Relaxed structures from a DFT study of Fe on Ga's site at the Ga core of the 90° Shockley partial in GaSb (F-43m)

They can include metastable forms and reference structures, such as a clean host or a free molecule. Learned potentials proposed many of the starting structures, and made any amorphous part.

The defect in the dipole's cell (FeGa287Sb288, net moment 3 μB), relaxed in r2SCAN:
576
Lattice="21.2393 -21.3152 0.0118 23.7565 21.3152 -0.032 0 0 17.3492" pbc="T T T"
Sb 22.132 -18.207 0.019
Ga 24.609 -17.309 0.021
Sb 24.494 -14.652 0.013
Sb 16.977 -14.64 0.014
Ga 19.487 -13.751 0.016
Ga 26.96 -13.717 0.008
Sb 11.882 -11.099 0.024
Sb 19.446 -11.089 0.01
Sb 26.923 -11.075 0.001
Ga 21.956 -10.207 0.007
Sb 29.428 -7.56 -0.006
Sb 21.985 -7.547 0.005
Ga 24.492 -6.655 0.001
Ga 31.919 -6.699 0.015
Ga 9.331 -6.596 0.021
Ga 16.981 -6.648 0
Sb 17.095 -3.986 -0.004
Sb 24.607 -3.994 -0.002
Sb 31.967 -4.048 0.014
Sb 9.262 -3.921 0.024
Ga 4.165 -3.1 0.026
Ga 19.644 -3.111 -0.005
Ga 27.117 -3.095 -0.008
Sb 19.976 -0.462 0.001
Ga 1.253 0.452 0.042
Sb 8.285 3.13 -0.001
Sb 22.837 3.103 -0.008
Sb 38.353 3.062 0.007
Ga 25.365 4.013 -0.007
Ga 40.851 4.016 -0.006
Sb 33.095 6.604 0.024
Sb 18.031 6.653 -0.003
Sb 25.493 6.671 -0.004
Ga 20.52 7.544 -0.008
Ga 35.627 7.521 -0.004
Ga 28.018 7.554 0.002
Sb 13.127 10.187 -0.017
Sb 20.563 10.196 0
Sb 28.067 10.22 0
Ga 15.61 11.048 0.024
Ga 23.051 11.101 -0.008
Ga 30.587 11.111 0.014
Sb 23.025 13.759 -0.009
Sb 30.577 13.786 0
Ga 18.057 14.574 -0.015
Ga 25.519 14.656 -0.009
Sb 25.423 17.315 -0.014
Ga 20.409 18.182 -0.014
Sb 3.804 -0.444 0.114
Ga 8.822 0.491 0.118
Ga 14.785 0.601 0.114
Ga 33.069 3.91 0.069
Sb 15.586 13.684 0.066
Ga 34.468 -3.26 0.188
Sb 34.988 -0.681 0.695
Fe 12.634 0.621 1.48
Sb 37.627 -0.656 1.92
Sb 13.212 -3.877 2.033
Sb 30.627 -11.093 2.146
Ga 13.171 -6.561 2.107
Ga 15.815 -3.05 2.132
Sb 31.1 -0.496 2.119
Sb 23.712 -0.445 2.143
Ga 26.266 0.462 2.089
Ga 42.525 0.471 2.143
Sb 11.838 3.086 2.081
Sb 26.624 3.108 2.148
Ga 7.041 4.06 2.141
Ga 9.421 7.596 2.102
Sb 18.395 -18.194 2.182
Ga 20.886 -17.295 2.186
Sb 20.757 -14.642 2.18
Sb 28.195 -14.617 2.159
Ga 15.659 -13.799 2.183
Ga 23.25 -13.757 2.177
Sb 15.652 -11.111 2.174
Sb 23.204 -11.101 2.171
Ga 33.127 -10.283 2.159
Ga 10.621 -10.167 2.196
Ga 18.177 -10.211 2.181
Ga 25.693 -10.202 2.172
Sb 33.115 -7.657 2.164
Sb 25.716 -7.55 2.167
Sb 10.635 -7.471 2.188
Sb 18.212 -7.538 2.184
Ga 20.74 -6.66 2.174
Ga 28.209 -6.671 2.16
Sb 5.482 -3.957 2.201
Sb 20.859 -3.997 2.177
Sb 28.302 -4.014 2.16
Ga 38.008 -3.271 2.168
Ga 30.796 -3.154 2.185
Ga 23.385 -3.095 2.162
Ga 7.996 -3.005 2.234
Sb 16.206 -0.404 2.182
Ga 18.756 0.447 2.151
Ga 5.146 0.462 2.248
Sb 4.609 3.099 2.178
Sb 19.103 3.093 2.156
Ga 36.935 3.858 2.169
Ga 21.61 3.994 2.156
Ga 29.197 3.969 2.158
Ga 14.229 4.117 2.158
Sb 29.289 6.643 2.161
Sb 36.885 6.567 2.158
Sb 14.338 6.735 2.167
Sb 21.745 6.65 2.16
Ga 16.83 7.548 2.171
Ga 31.835 7.504 2.206
Ga 24.246 7.56 2.162
Sb 16.849 10.183 2.186
Sb 24.301 10.221 2.164
Sb 31.866 10.199 2.181
Ga 19.325 11.082 2.168
Ga 26.808 11.119 2.165
Sb 19.292 13.73 2.168
Sb 26.797 13.784 2.162
Ga 21.766 14.634 2.161
Ga 29.308 14.692 2.17
Sb 21.66 17.287 2.152
Ga 24.13 18.194 2.151
Sb 23.79 20.853 2.162
Ga 35.59 -6.814 2.276
Sb 34.286 3.01 2.292
Sb 35.563 -4.183 2.376
Sb 7.764 -0.334 2.411
Ga 33.547 0.445 2.61
Sb 12.597 -0.386 3.938
Sb 41.237 -0.465 4.247
Ga 29.866 0.45 4.239
Ga 38.661 0.451 4.203
Ga 10.676 4.134 4.23
Sb 16.973 -14.655 4.345
Sb 24.487 -14.657 4.346
Ga 19.485 -13.764 4.345
Ga 26.963 -13.764 4.341
Sb 19.449 -11.103 4.341
Sb 26.908 -11.119 4.337
Ga 14.396 -10.166 4.334
Ga 21.958 -10.217 4.339
Ga 29.389 -10.248 4.321
Sb 21.99 -7.558 4.335
Sb 29.382 -7.616 4.329
Sb 14.411 -7.474 4.31
Ga 31.882 -6.846 4.332
Ga 24.491 -6.656 4.333
Ga 16.954 -6.606 4.346
Sb 31.882 -4.23 4.329
Sb 24.606 -4 4.325
Sb 17.033 -3.931 4.347
Ga 19.604 -3.086 4.336
Ga 27.11 -3.105 4.323
Ga 12.07 -2.981 4.266
Sb 3.793 -0.451 4.347
Sb 27.376 -0.451 4.296
Ga 1.275 0.458 4.326
Ga 22.479 0.453 4.327
Sb 15.416 3.098 4.29
Sb 22.841 3.102 4.319
Sb 38.322 3.094 4.321
Sb 8.214 3.237 4.343
Ga 17.902 3.981 4.33
Ga 25.373 4.004 4.315
Ga 40.847 4.001 4.31
Sb 18.025 6.635 4.338
Sb 25.502 6.668 4.323
Sb 10.648 6.754 4.266
Ga 20.514 7.53 4.33
Ga 35.628 7.505 4.338
Ga 13.123 7.603 4.332
Ga 28.028 7.56 4.324
Sb 13.119 10.225 4.339
Sb 20.558 10.183 4.331
Sb 28.083 10.233 4.328
Ga 23.043 11.093 4.333
Ga 30.607 11.141 4.339
Sb 23.016 13.75 4.33
Sb 30.621 13.829 4.333
Ga 18.057 14.596 4.346
Ga 25.507 14.644 4.327
Sb 25.398 17.3 4.321
Ga 20.416 18.199 4.315
Sb 22.136 -18.206 4.353
Ga 24.612 -17.307 4.357
Sb 11.882 -11.111 4.357
Ga 9.387 -6.505 4.366
Sb 39.223 -4.071 4.362
Sb 9.413 -3.798 4.374
Ga 4.129 -3.112 4.353
Sb 19.909 -0.434 4.369
Ga 15.07 0.438 4.416
Sb 30.428 3.065 4.355
Sb 33.089 6.593 4.407
Ga 15.619 11.032 4.364
Sb 15.606 13.659 4.406
Ga 34.292 -3.286 4.542
Ga 33.053 3.897 4.467
Ga 8.805 0.672 4.726
Sb 33.801 -0.693 5.066
Ga 11.064 0.649 5.774
Sb 31.148 -0.666 6.259
Sb 37.674 -0.504 6.437
Ga 42.506 0.454 6.421
Sb 11.806 3.152 6.383
Sb 18.365 -18.208 6.515
Ga 20.863 -17.311 6.519
Sb 20.744 -14.655 6.518
Sb 28.186 -14.609 6.529
Ga 23.239 -13.77 6.516
Ga 15.708 -13.749 6.514
Sb 15.678 -11.079 6.497
Sb 23.192 -11.113 6.511
Sb 30.628 -11.094 6.492
Ga 10.622 -10.175 6.527
Ga 18.198 -10.198 6.506
Ga 25.68 -10.218 6.502
Ga 33.117 -10.249 6.52
Sb 25.698 -7.568 6.503
Sb 33.111 -7.623 6.529
Sb 10.635 -7.48 6.529
Sb 18.23 -7.535 6.495
Ga 20.753 -6.656 6.499
Ga 28.19 -6.706 6.498
Ga 13.172 -6.569 6.505
Sb 28.252 -4.063 6.499
Sb 5.431 -4.006 6.517
Sb 20.872 -3.997 6.487
Sb 13.219 -3.883 6.5
Ga 30.742 -3.267 6.477
Ga 37.968 -3.169 6.511
Ga 7.923 -3.053 6.517
Ga 23.397 -3.097 6.492
Ga 15.806 -3.012 6.55
Sb 23.717 -0.447 6.486
Ga 26.233 0.479 6.477
Sb 4.596 3.113 6.521
Sb 19.112 3.088 6.499
Sb 26.601 3.121 6.495
Ga 14.289 4.013 6.471
Ga 21.622 3.987 6.491
Ga 29.155 4.005 6.492
Ga 37.042 3.986 6.529
Ga 7.04 4.07 6.531
Sb 21.749 6.647 6.497
Sb 14.323 6.661 6.483
Sb 29.272 6.668 6.503
Sb 36.952 6.654 6.504
Ga 16.81 7.526 6.508
Ga 24.252 7.546 6.494
Ga 31.811 7.542 6.542
Ga 9.422 7.587 6.452
Sb 16.842 10.168 6.531
Sb 24.297 10.206 6.498
Sb 31.857 10.222 6.517
Ga 19.325 11.059 6.501
Ga 26.803 11.095 6.498
Sb 19.302 13.705 6.499
Sb 26.776 13.757 6.495
Ga 21.767 14.643 6.496
Ga 29.281 14.651 6.495
Sb 21.664 17.302 6.49
Ga 24.137 18.206 6.489
Sb 23.818 20.869 6.463
Ga 35.598 -6.801 6.579
Sb 35.571 -4.17 6.648
Sb 7.334 -0.438 6.627
Ga 18.662 0.447 6.568
Ga 4.859 0.451 6.572
Sb 34.519 3.062 6.637
Sb 16.067 -0.351 6.724
Ga 35.243 0.49 6.945
Sb 11.051 -0.422 8.247
Ga 30.123 0.453 8.538
Sb 14.451 -7.53 8.645
Ga 11.713 -3.014 8.563
Sb 27.533 -0.452 8.583
Sb 41.404 -0.465 8.633
Ga 38.915 0.434 8.557
Ga 22.518 0.457 8.647
Sb 30.463 3.094 8.633
Ga 10.682 4.094 8.571
Sb 10.643 6.72 8.615
Ga 13.127 7.561 8.648
Sb 22.12 -18.209 8.693
Ga 24.594 -17.308 8.692
Sb 24.488 -14.652 8.687
Sb 16.979 -14.643 8.688
Ga 19.489 -13.754 8.689
Ga 26.952 -13.715 8.682
Sb 11.882 -11.102 8.699
Sb 19.448 -11.092 8.681
Sb 26.919 -11.073 8.676
Ga 14.409 -10.206 8.672
Ga 21.957 -10.208 8.679
Ga 29.409 -10.198 8.657
Sb 29.426 -7.555 8.67
Sb 21.986 -7.547 8.674
Ga 16.987 -6.653 8.671
Ga 24.492 -6.653 8.672
Ga 31.919 -6.697 8.689
Ga 9.304 -6.626 8.697
Sb 39.215 -4.099 8.656
Sb 9.214 -3.963 8.7
Sb 17.107 -3.992 8.659
Sb 24.607 -3.991 8.667
Sb 31.967 -4.046 8.688
Ga 4.151 -3.105 8.7
Ga 19.656 -3.11 8.666
Ga 27.117 -3.094 8.663
Sb 20.01 -0.463 8.655
Ga 1.232 0.448 8.718
Sb 8.267 3.108 8.668
Sb 22.844 3.104 8.664
Sb 38.354 3.06 8.683
Sb 15.514 3.239 8.671
Ga 33.067 3.909 8.743
Ga 25.368 4.012 8.666
Ga 40.853 4.013 8.669
Ga 17.989 4.058 8.668
Sb 33.093 6.602 8.699
Sb 18.062 6.69 8.675
Sb 25.493 6.668 8.67
Ga 28.015 7.548 8.676
Ga 35.626 7.518 8.671
Ga 20.546 7.566 8.668
Sb 13.124 10.188 8.657
Sb 20.573 10.212 8.675
Sb 28.06 10.211 8.674
Ga 15.608 11.049 8.698
Ga 23.059 11.109 8.667
Ga 30.578 11.095 8.689
Sb 15.586 13.685 8.741
Sb 23.025 13.764 8.666
Sb 30.555 13.764 8.674
Ga 18.058 14.575 8.66
Ga 25.517 14.656 8.666
Sb 25.413 17.312 8.661
Ga 20.412 18.184 8.661
Sb 3.77 -0.451 8.785
Ga 8.584 0.428 8.774
Ga 34.469 -3.259 8.863
Ga 14.943 0.678 8.986
Sb 34.99 -0.68 9.371
Ga 12.666 0.666 10.003
Sb 37.63 -0.656 10.595
Sb 13.235 -3.873 10.679
Sb 11.875 3.153 10.705
Sb 28.187 -14.619 10.831
Sb 15.656 -11.118 10.848
Sb 23.203 -11.1 10.847
Sb 30.623 -11.09 10.82
Ga 33.123 -10.28 10.831
Ga 25.691 -10.199 10.847
Sb 33.114 -7.655 10.838
Sb 25.714 -7.547 10.842
Ga 20.745 -6.663 10.847
Ga 28.207 -6.667 10.836
Ga 13.179 -6.56 10.771
Sb 20.87 -4 10.846
Sb 28.299 -4.011 10.834
Ga 38.008 -3.271 10.844
Ga 15.861 -3.051 10.804
Ga 23.394 -3.094 10.835
Sb 31.095 -0.494 10.792
Sb 23.726 -0.444 10.813
Ga 26.274 0.463 10.762
Ga 42.531 0.47 10.827
Sb 4.593 3.1 10.849
Sb 19.143 3.102 10.837
Sb 26.626 3.109 10.824
Ga 36.935 3.856 10.844
Ga 21.638 4.002 10.838
Ga 29.198 3.969 10.834
Ga 7.025 4.057 10.799
Ga 14.283 4.149 10.803
Sb 29.29 6.643 10.837
Sb 36.885 6.565 10.833
Sb 21.758 6.657 10.837
Sb 14.348 6.759 10.84
Ga 9.41 7.599 10.774
Ga 16.843 7.563 10.845
Ga 24.256 7.563 10.839
Sb 24.302 10.222 10.84
Ga 19.33 11.089 10.844
Ga 26.807 11.116 10.841
Sb 19.295 13.735 10.844
Sb 26.789 13.778 10.838
Ga 21.769 14.638 10.837
Ga 29.297 14.681 10.846
Sb 21.661 17.29 10.829
Ga 24.131 18.196 10.83
Sb 18.394 -18.195 10.86
Ga 20.885 -17.296 10.865
Sb 20.756 -14.643 10.857
Ga 15.66 -13.804 10.857
Ga 23.249 -13.757 10.854
Ga 10.623 -10.167 10.871
Ga 18.18 -10.217 10.853
Sb 10.638 -7.47 10.858
Sb 18.219 -7.546 10.853
Sb 5.46 -3.971 10.877
Ga 30.794 -3.152 10.859
Ga 7.967 -3.027 10.912
Sb 16.418 -0.434 10.876
Ga 18.905 0.447 10.853
Ga 5.079 0.456 10.936
Ga 31.836 7.504 10.881
Sb 16.854 10.195 10.861
Sb 31.867 10.199 10.855
Sb 23.799 20.856 10.856
Ga 35.59 -6.814 10.95
Sb 34.284 3.01 10.966
Sb 35.563 -4.183 11.051
Sb 7.66 -0.366 11.101
Ga 33.543 0.445 11.282
Sb 12.7 -0.393 12.506
Ga 12.092 -2.982 12.901
Sb 41.236 -0.465 12.927
Ga 29.865 0.45 12.916
Ga 38.66 0.451 12.879
Sb 15.429 3.103 12.945
Ga 10.66 4.119 12.895
Sb 10.649 6.746 12.924
Sb 22.138 -18.206 13.035
Ga 24.614 -17.308 13.037
Sb 16.973 -14.655 13.022
Sb 24.487 -14.658 13.025
Ga 19.486 -13.764 13.022
Ga 26.962 -13.764 13.016
Sb 11.883 -11.111 13.032
Sb 19.45 -11.103 13.018
Sb 26.907 -11.118 13.011
Ga 14.398 -10.17 13.005
Ga 21.958 -10.217 13.016
Ga 29.388 -10.248 12.997
Sb 21.99 -7.557 13.012
Sb 29.38 -7.616 13.004
Sb 14.419 -7.478 12.975
Ga 31.881 -6.846 13.007
Ga 24.491 -6.655 13.009
Ga 16.965 -6.622 13.017
Ga 9.395 -6.499 13.035
Sb 31.88 -4.229 13.003
Sb 39.222 -4.071 13.038
Sb 17.06 -3.953 13.014
Sb 24.606 -3.999 13.003
Sb 9.425 -3.788 13.038
Ga 4.132 -3.112 13.038
Ga 19.628 -3.094 13.011
Ga 27.11 -3.103 13.001
Sb 27.374 -0.449 12.976
Ga 15.172 0.431 13.016
Ga 1.285 0.459 13.03
Ga 22.539 0.454 13.021
Sb 22.856 3.106 13.005
Sb 30.427 3.066 13.031
Sb 38.322 3.094 12.997
Sb 8.201 3.227 12.999
Ga 17.913 3.986 12.997
Ga 25.383 4.009 12.997
Ga 40.847 4.001 12.988
Sb 18.031 6.639 13.01
Sb 25.508 6.673 13.001
Ga 20.519 7.533 13.004
Ga 35.628 7.504 13.013
Ga 13.121 7.609 13.001
Ga 28.033 7.564 13.001
Sb 13.116 10.23 13.011
Sb 20.56 10.186 13.007
Sb 28.087 10.237 13.004
Ga 15.618 11.033 13.039
Ga 23.046 11.095 13.009
Ga 30.611 11.146 13.014
Sb 23.018 13.752 13.007
Sb 30.626 13.835 13.006
Ga 18.057 14.596 13.022
Ga 25.509 14.646 13.005
Sb 25.401 17.302 13
Ga 20.416 18.199 12.993
Sb 3.807 -0.449 13.072
Sb 19.995 -0.447 13.069
Ga 33.052 3.897 13.142
Sb 33.089 6.593 13.082
Sb 15.605 13.66 13.081
Ga 34.291 -3.287 13.216
Ga 8.803 0.661 13.344
Sb 33.799 -0.693 13.739
Ga 11.102 0.671 14.285
Sb 31.147 -0.667 14.935
Sb 11.791 3.158 15.049
Sb 13.236 -3.88 15.15
Sb 37.668 -0.504 15.11
Ga 42.503 0.455 15.102
Ga 14.269 4.021 15.111
Sb 14.32 6.667 15.148
Ga 9.433 7.577 15.123
Sb 18.368 -18.206 15.193
Ga 20.866 -17.309 15.199
Sb 20.744 -14.653 15.196
Sb 28.194 -14.608 15.201
Ga 23.24 -13.769 15.194
Ga 15.707 -13.746 15.189
Sb 15.676 -11.076 15.173
Sb 23.192 -11.112 15.188
Sb 30.632 -11.101 15.163
Ga 10.625 -10.169 15.2
Ga 18.198 -10.199 15.184
Ga 25.681 -10.218 15.178
Ga 33.118 -10.249 15.196
Sb 25.697 -7.569 15.179
Sb 33.11 -7.623 15.204
Sb 10.642 -7.472 15.199
Sb 18.23 -7.536 15.176
Ga 20.754 -6.659 15.178
Ga 28.19 -6.707 15.175
Ga 13.18 -6.568 15.163
Sb 28.251 -4.063 15.176
Sb 5.455 -3.99 15.193
Sb 20.875 -4.001 15.173
Ga 30.742 -3.268 15.152
Ga 37.966 -3.169 15.186
Ga 23.4 -3.099 15.174
Ga 7.956 -3.038 15.195
Ga 15.825 -3.045 15.204
Sb 23.734 -0.45 15.189
Ga 18.7 0.449 15.228
Ga 26.245 0.48 15.168
Sb 4.613 3.113 15.199
Sb 19.104 3.091 15.174
Sb 26.606 3.123 15.176
Ga 21.619 3.989 15.17
Ga 29.159 4.007 15.17
Ga 37.041 3.987 15.204
Ga 7.055 4.073 15.201
Sb 21.748 6.648 15.173
Sb 29.275 6.671 15.18
Sb 36.951 6.655 15.179
Ga 16.807 7.525 15.177
Ga 24.252 7.549 15.171
Ga 31.814 7.546 15.218
Sb 16.841 10.167 15.205
Sb 24.301 10.21 15.174
Sb 31.86 10.227 15.192
Ga 19.323 11.057 15.176
Ga 26.808 11.103 15.173
Sb 19.302 13.703 15.175
Sb 26.787 13.765 15.171
Ga 21.766 14.643 15.173
Ga 29.295 14.664 15.171
Sb 21.665 17.301 15.166
Ga 24.138 18.206 15.169
Sb 23.814 20.868 15.151
Ga 35.597 -6.802 15.254
Sb 35.569 -4.171 15.323
Sb 16.106 -0.387 15.329
Ga 4.946 0.458 15.278
Sb 34.519 3.062 15.311
Sb 7.46 -0.41 15.357
Ga 35.239 0.49 15.619
Sb 11.379 -0.339 16.805
Ga 11.782 -2.974 17.235
Ga 38.908 0.435 17.23
Ga 30.129 0.452 17.217
Ga 14.406 -10.196 17.346
Ga 29.414 -10.205 17.33
Sb 14.444 -7.519 17.32
Sb 39.212 -4.101 17.33
Sb 27.542 -0.454 17.267
Sb 41.392 -0.468 17.306
Ga 22.497 0.457 17.333
Sb 30.466 3.094 17.31
Sb 15.407 3.197 17.336
Ga 17.917 4.007 17.335
Ga 10.709 4.093 17.284
Sb 10.655 6.72 17.29
Ga 13.134 7.561 17.324
